First-principles data

1. GaN:Bi (P6₃mc) with [Bi] = 6.1×10²⁰ cm⁻³ (1.39% of N sites), periodic neutral impurities, r2SCAN lattice of the undoped host, spin-orbit coupling neglected: TASK on r2SCAN geometries (remark: not checked against measurements) calculated centroid of the Bi p-derived gap state above the VBM 1.00 eV, calculated onset of the Bi p impurity band in the band gap, measured from the valence band top 0.90 eV, calculated Bi p gap-level top, E − E<sub>V</sub> 1.11 eV, degree of filling of the bismuth p level in the forbidden gap 100 %, Bi share of the in-gap Bi p level 34 %